According to r²SCAN+rVV10, SiH3Cl on unpassivated, bare Cu(111) (associative (non-dissociative) adsorption at 1.14 nm⁻²) (remark: at best metastable, as a reacted form is lower in r2SCAN+rVV10) has a shortest bond from adsorbate Si to surface Cu of 2.31 Å, a shortest bond from adsorbate H to surface Cu of 1.61 Å, a largest change in Si-H bond length on adsorption of 0.220 Å and a largest change in Si-Cl bond length on adsorption of 0.054 Å.